Computed values

Formula, Space group, Case, Theory, Result, measured
tetragonal ordered CdSe₀.₅Te₀.₅, No. 115, -, BLYP, "speed of sound (shear waves, polycrystal) 1.628 km/s; Debye temperature from elastic wave velocities 166.2 K", -
HfVTiN3, P-3m1, P-3m1 order with 33% unlike pairs, PET-OMat-S (machine-learned potential), "speed of sound (shear waves, polycrystal) 3.937 km/s; Debye temperature from elastic wave velocities 603.5 K", -
rock-salt InN, -, -, rev-vdW-DF2, "speed of sound (shear waves, polycrystal) 3.443 km/s; Debye temperature from elastic wave velocities 486.2 K", "InN (P63mc): Debye temperature = 660 K (calorimetric, fit over narrow temperature range, heat capacity Debye fit)"
monoclinic AlNO₄, No. 4, -, PBEsol, "speed of sound (shear waves, polycrystal) 2.970 km/s; Debye temperature from elastic wave velocities 442.6 K; mh* (harmonic average over directions) 3.423 m0", -
orthorhombic Ag₂Se, No. 64, -, LDA, "speed of sound (shear waves, polycrystal) 1.190 km/s; Debye temperature from elastic wave velocities 151.3 K", Ag2Se (P212121): Debye temperature = 141 K (298 K)
monoclinic ordered GaP₀.₅As₀.₅, No. 8, -, PBE, "speed of sound (shear waves, polycrystal) 3.162 km/s; Debye temperature from elastic wave velocities 370.7 K", -
monoclinic Al₂GaYN₄, No. 8, -, PBEsol, "speed of sound (shear waves, polycrystal) 3.565 km/s; Debye temperature from elastic wave velocities 514.6 K", -
rhombohedral In₂Sc₂YN₅, No. 160, "R3m ordering, 12% unlike pairs", PET-OMat-S (machine-learned potential), "speed of sound (shear waves, polycrystal) 3.995 km/s; Debye temperature from elastic wave velocities 565.5 K", -
CrN, I4/mmm, -, r2SCAN, "speed of sound (shear waves, polycrystal) 5.610 km/s; Debye temperature from elastic wave velocities 889.3 K", -
monoclinic Sr₂SiN₂Cl₂, No. 12, -, PBE, "speed of sound (shear waves, polycrystal) 2.249 km/s; Debye temperature from elastic wave velocities 262.7 K", -
orthorhombic NbLuO₄, No. 65, -, PBE, "speed of sound (shear waves, polycrystal) 3.452 km/s; Debye temperature from elastic wave velocities 486.6 K", -
Cu, -, -, PBE, "speed of sound (shear waves, polycrystal) 2.427 km/s; Debye temperature from elastic wave velocities 353.7 K", "transverse speed of sound = 2.25 km/s (torsion wave in bar), Debye temperature = 344 K (fcc)"